{"formula": "TaTi", "sg": "P4/mmm, tetragonal", "xc": "HSE", "remark": "doubtful: it includes the strain energy of another functional's geometry", "E_form [eV/atom]": 0.20}
{"formula": "Pb2SnSe2Te", "sg": "P-3m1", "case": "+4.5% biaxial strain in the (10-10) plane", "xc": "GGA-PBEsol", "average volume per atom [Å^3/atom]": 30.6}
{"formula": "Mg3Sc2Os", "sg": "P4/mmm", "xc": "r²SCAN", "length of lattice vector a [angstrom]": 3.238, "unit cell dimension c [angstrom]": 12.03, "mass per unit volume [g/cm3]": 4.647, "avg. NN distance r_NN [angstrom]": 2.931}
{"formula": "Hg₂Mg₂S₃Se", "sg": "R3m, rhombohedral", "xc": "HSE", "average volume per atom [Å^3/atom]": 25.1}
{"formula": "BGaP₂", "sg": "P3m1, trigonal", "xc": "WC", "m_h* (harmonic average over directions) [mₑ]": 0.323}
{"formula": "NaRhTe2", "sg": "R3m", "xc": "PET-OMat-S (machine-learned potential)", "incompressibility [GPa]": 38}
{"formula": "Bi₂O₇Sr₂", "sg": "Imma, orthorhombic", "case": "uniaxial strain ∥ [001]: -2.4%", "xc": "r²SCAN", "remark": "without LO-TO splitting", "top zone-centre optical mode [cm^-1]": 682}
{"formula": "Ti4RhAu3", "sg": "I4/mmm", "xc": "r²SCAN", "DOS within ~0.2 eV of E_F [states/eV per atom]": 1.093, "G_VRH [GPa]": 61.42, "E_VRH [GPa]": 164.5, "elastic modulus C11 [GPa]": 220.9, "elastic modulus C12 [GPa]": 137.0, "elastic modulus C13 [GPa]": 138.6}
{"formula": "CuHfMo", "sg": "P4/nmm, tetragonal", "xc": "HSE12", "average volume per atom [Å^3/atom]": 16.2}
{"formula": "RbSbO2", "sg": "C2/c", "xc": "r²SCAN", "total (electronic + ionic) dielectric constant": 9.3}
{"formula": "HgMg₄O₅", "sg": "C2/m, monoclinic", "xc": "PET-MAD-S 1.6 (machine-learned potential)", "average volume per atom [Å^3/atom]": 10.4}
{"formula": "AgCu", "sg": "I4₁/amd, tetragonal", "xc": "GGA-PBEsol", "softest optical mode frequency at q = 0 (negative if unstable) [cm^-1]": 123.2, "ab-plane electron-phonon resistivity at 300 K [μΩ cm]": 2.003, "c-axis ρ_e-ph at 300 K [μΩ cm]": 2.103, "electron-phonon coupling parameter": 0.148, "electron mean free path λ (300 K) [nm]": 38.31}